Simulation summary

Formula; Symmetry; Case; Functional; Remark; Result
LiCoN; Pmn21; -; LDA (VWN); -; DOS within ~0.2 eV of EF 0.500 states/eV per atom
Pb2Sn2MgCdSe6; C2; -; r2SCAN; -; heat of formation -0.68 eV atom⁻¹
tetragonal ordered Ge₀.₅Si₂.₅N₄; I-4; -; GFN1-xTB (tight binding); -; average volume per atom 10.6 Å3/atom
LaEuAg2Cu2Ge4; C222; -; PBEsol; -; "volumetric mass density 8.169 g/cc; average nearest-neighbor distance ⟨dNN⟩ 2.644 Å; cell parameter a 5.973 Å; b lattice parameter 10.49 Å; unit-cell parameter c 5.995 Å; mean distance between the lanthanum site and the 16 closest atoms 3.304 Å"
tetragonal Au₂Mn; I4/mmm; -; TPSS; -; calculated band-gap energy 0.00 eV
rhombohedral Na₂CuSnCl₆; R3; -; MACE-MPA-0 (machine-learned potential); -; average volume per atom 25.1 Å3/atom
tetragonal LaTa₂Si₂C; P4/mmm; -; rVV10; -; DOS within ~0.2 eV of EF 0.572 states/eV per atom
triclinic PdP₂F₁₂; P-1; -; vdW-DF-cx; -; calculated band-gap energy 0.66 eV
Ti2Pd2GaSb; Ama2; -; PET-OMat-S (machine-learned potential); -; "VRH shear modulus G 51.08 GPa; polycrystalline Young's modulus (Hill) 134.9 GPa; highest zone-center phonon frequency of the computed cell 277.2 cm^-1; ΔE relative to the I-42d configuration -0.590 meV/atom; Poisson's ratio (Voigt–Reuss–Hill average) 0.321; longitudinal sound speed in the polycrystalline material 5.141 km s⁻¹"
hexagonal Ca₂Cu₂PAs; P-6m2; -; PBEsol; -; "reflectivity at 589 nm 50.36 %; refractive index at a wavelength of 589 nm 4.466; Im(ñ) at 589 nm 2.471; refractive index at a wavelength of 193 nm 1.772; Im(ñ) at 193 nm 2.004"
tetragonal KAgMnF₄; P4/mmm; -; PBE+U; -; highest spin moment of any atom 4.650 Bohr magnetons
triclinic C₈H₆N₂O₂Se₄; P-1; -; rVV10; -; minimum optical phonon frequency ω_min at the Γ point (imaginary modes negative) 31.81 cm^-1
monoclinic Mg₂MnCdSeTe₃; Pm; -; MACE-MPA-0 (machine-learned potential); "not the ground state; without LO-TO splitting"; highest phonon wavenumber at q = 0 (without LO–TO splitting) 245 cm^-1
monoclinic InGaAl₈As₄P₆; Pm; +1.5% (001) biaxial strain, out-of-plane dimension fixed; evGW@r2SCAN; -; calculated direct band gap 2.193 eV
monoclinic AgCd₂InSe₄; Cm; -; r2SCAN; -; heat of formation -0.62 eV atom⁻¹
tetragonal Mg₅Sn₃; P4/mmm; -; PBEsol; -; average volume per atom 23.2 Å3/atom
CuAlSTe; P1; -; MS0; doubtful: it includes the strain energy of another functional's geometry; heat of formation -0.53 eV atom⁻¹
trigonal TiCuB; P-3m1; +3% (0001) biaxial strain; PBEsol; -; "strain-induced change in total energy 18.84 meV/atom; avg. in-plane stress (+ = tension) 8.581 GPa"
tetragonal ZnGeSi₂N₄; I-4; -; PET-OMat-S (machine-learned potential); -; minimum optical phonon frequency ω_min at the Γ point (imaginary modes negative) 152.1 cm^-1
trigonal Mg₃Pd₄Ga₂; P-3m1; +2.4% (0001) biaxial strain; r2SCAN; -; average volume per atom 15.9 Å3/atom
tetragonal V₇Mn; I4/mmm; -; MACE-MPA-0 (machine-learned potential); without LO-TO splitting; highest phonon wavenumber at q = 0 (without LO–TO splitting) 300 cm^-1
tetragonal Rb₂SnH₅F; I4mm; -; HSE06+BSE; -; median optical transition energy 6.280 eV
tetragonal HfRu₄Zn₂Ge; P4/mmm; -; PBEsol; without LO-TO splitting; highest phonon wavenumber at q = 0 (without LO–TO splitting) 263 cm^-1
orthorhombic TiAl₂; Cmmm; -; N12; -; DOS within ~0.2 eV of EF 0.435 states/eV per atom
trigonal TaMoSi₂C₄; P3m1; P3m1 atomic arrangement with 30% mixed pairs; HSE06; -; DOS within ~0.4 eV of EF 0.288 states/eV per atom
tetragonal CsRbBrI; P4/mmm; -; AM05; -; "one-third of the trace of the high-frequency dielectric tensor 2.687; long-wavelength index of refraction (isotropic average) 1.639; optical anisotropy Δn (ne − no) -0.008"
tetragonal AgAuGaBO₄; I-4; -; MS1; -; DOS within ~0.2 eV of EF 0.372 states/eV per atom
hexagonal ZrNbSi₂; P-6m2; at a pressure of 5 GPa; PBEsol; -; average volume per atom 17.1 Å3/atom
tetragonal Ag₂CuAu₂; I4mm; -; r2SCAN; -; calculated band-gap energy 0.00 eV
monoclinic Te₂AsPCl₂; Cm; -; r2SCAN+D3(BJ); -; "direction-averaged hole mass mh (harmonic mean) 0.704 m₀; VRH shear modulus G 16.49 GPa; polycrystalline Young's modulus (Hill) 39.52 GPa; Poisson's ratio (Voigt–Reuss–Hill average) 0.199"
full-Heusler TiFe₂Ge; Fm-3m; -; r2SCAN; -; calculated band-gap energy 0.49 eV
orthorhombic SnGe₆Se₃S₂Te₂; Imm2; at a pressure of 4 GPa; HSE06; -; calculated band-gap energy 0.00 eV